Simulation summary

non-crystalline In-Ga oxide of metal composition In:Ga = 1:1, O atom (bonded to 2 In and 2 Ga; 3.97 Å from the defect) at interstitial H (charge -1; as H on metal; nearest metals Ga at 1.6 Å, Ga at 2.0 Å, Ga at 2.8 Å, In at 3.2 Å and In at 3.2 Å); HSE06 on r2SCAN geometries (remark: such values missed their lab check; a learned potential made the glass; usually not the lowest form at this charge); quadrupole coupling C_Q of ¹⁷O: 3.83 MHz
a-InGaZnO4 (cooling rate 3 K/ps), O atom (neighbours Ga at 1.84 Å (which has 4 O), In at 2.10 Å (6 O), In at 2.12 Å (5 O); 2.5 Å from the defect) at interstitial H (charge -1; as H on metal; nearest metals Zn at 1.8 Å, In at 2.0 Å, In at 2.4 Å, Ga at 2.7 Å and Ga at 2.7 Å); LAK on r2SCAN geometries (remark: such values missed their lab check; a learned potential made the glass; usually not the lowest form at this charge); quadrupole coupling C_Q of ¹⁷O: 3.33 MHz; field-gradient asymmetry η: 0.50
amorphous In-Ga-Zn oxide (In:Ga:Zn = 3:1:1), O atom (bonded to 1 In, 1 Ga and 1 Zn; 3.30 Å from the defect) at an O vacancy (charge 0; the missing O was bonded to 2 In and 2 Zn; nearest metals In at 1.7 Å, Zn at 2.1 Å, In at 2.2 Å, Zn at 2.6 Å and Ga at 3.2 Å); HSE06 on r2SCAN geometries (remark: such values missed their lab check; a learned potential made the glass); quadrupole coupling C_Q of ¹⁷O: 4.79 MHz
amorphous In-Zn oxide (In:Zn = 1:5), O atom (bonded to 1 In and 3 Zn; 2.75 Å from the defect) at an O vacancy holding two H (charge 0; as two H on metals; the missing O was bonded to 1 In and 3 Zn; nearest metals Zn at 2.0 Å, Zn at 2.1 Å, In at 2.4 Å, Zn at 2.6 Å and Zn at 2.6 Å); r2SCAN (remark: such values missed their lab check; a learned potential made the glass); quadrupole coupling C_Q of ¹⁷O: 2.98 MHz; field-gradient asymmetry η: 0.48
amorphous In-Ga oxide (In:Ga = 3:1), O atom (bonded to 1 In and 2 Ga; 3.54 Å from the defect) at interstitial H (charge +1; as a hydroxyl; nearest metals In at 2.4 Å, Ga at 2.7 Å, In at 2.7 Å, In at 2.8 Å and In at 2.9 Å); r2SCAN (remark: such values missed their lab check; a learned potential made the glass); quadrupole coupling C_Q of ¹⁷O: 6.08 MHz; field-gradient asymmetry η: 0.17
a-In–Ga–Zn–O with cation ratio In:Ga:Zn = 10:1:1, O atom (bonded to 4 In; 3.24 Å from the defect) at an O vacancy holding one H (charge -1; as H on metal; the missing O was bonded to 3 In; nearest metals In at 2.1 Å, In at 2.2 Å, In at 2.3 Å, In at 2.6 Å and In at 3.6 Å); LAK on r2SCAN geometries (remark: such values missed their lab check; a learned potential made the glass; it may ionize in a larger cell; metals trap two of the electrons, and in HSE06 such forms are almost never as stable as charge +1); quadrupole coupling C_Q of ¹⁷O: -2.51 MHz
amorphous In-Ga-Zn oxide (In:Ga:Zn = 2:1:1), O atom (bonded to 1 In and 2 Ga at 1.80 to 2.02 Å), defect-free, quenched sample 4; r2SCAN with semicore states (remark: such values missed their lab check; a learned potential made the glass); quadrupole coupling C_Q of ¹⁷O: 4.64 MHz
amorphous In-Ga-Zn oxide (In:Ga:Zn = 1:1:4), O atom (bonded to 1 In and 3 Zn; 2.93 Å from the defect) at an O vacancy holding one H (charge +1; as H on metal; the missing O was bonded to 1 In, 1 Ga and 1 Zn; nearest metals In at 1.8 Å, Zn at 2.5 Å, Ga at 2.6 Å, In at 3.2 Å and Zn at 3.4 Å); LAK on r2SCAN geometries (remark: such values missed their lab check; a learned potential made the glass; the sign means little, as η is near 1); quadrupole coupling C_Q of ¹⁷O: 2.39 MHz
amorphous Ga-Zn oxide (Ga:Zn = 5:1), O atom (bonded to 2 Ga and 1 Zn; 2.08 Å from the defect) at interstitial H (charge +1; as a hydroxyl; nearest metals Ga at 2.5 Å, Ga at 2.5 Å, Zn at 2.6 Å, Zn at 2.9 Å and Ga at 3.1 Å); r2SCAN (remark: such values missed their lab check; a learned potential made the glass); quadrupole coupling C_Q of ¹⁷O: 5.19 MHz; field-gradient asymmetry η: 0.36
a-In–Ga–Zn–O with cation ratio In:Ga:Zn = 5:1:6, O atom (bonded to 1 In and 3 Zn; 3.07 Å from the defect) at interstitial H (charge +1; as a hydroxyl; nearest metals Zn at 2.2 Å, Zn at 2.5 Å, In at 2.6 Å, In at 2.7 Å and Ga at 2.9 Å); LAK on r2SCAN geometries (remark: such values missed their lab check; a learned potential made the glass); quadrupole coupling C_Q of ¹⁷O: 3.02 MHz
non-crystalline Ga-Zn oxide of metal composition Ga:Zn = 1:1, O atom (bonded to 2 Ga and 1 Zn; 2.73 Å from the defect) (the higher in coupling of 2 such) at an O vacancy holding two H (charge 0; as two H on metals; the missing O was bonded to 2 Ga and 2 Zn; nearest metals Ga at 1.9 Å, Zn at 2.3 Å, Zn at 2.7 Å, Zn at 3.0 Å and Ga at 3.0 Å); HSE06 on r2SCAN geometries (remark: such values missed their lab check; a learned potential made the glass); quadrupole coupling C_Q of ¹⁷O: 6.41 MHz
amorphous In-Ga-Zn oxide (In:Ga:Zn = 1:3:2), O atom (bonded to 1 Ga and 3 Zn; 3.62 Å from the defect) at an O vacancy holding one H (charge -1; as H on metal; the missing O was bonded to 1 In, 1 Ga and 2 Zn; nearest metals Ga at 1.5 Å, Zn at 1.9 Å, Zn at 2.6 Å, In at 2.7 Å and Ga at 3.6 Å); r2SCAN (remark: such values missed their lab check; a learned potential made the glass; it may ionize in a larger cell; metals trap two of the electrons, and in HSE06 such forms are almost never as stable as charge +1; the sign means little, as η is near 1); quadrupole coupling C_Q of ¹⁷O: -2.06 MHz; field-gradient asymmetry η: 0.92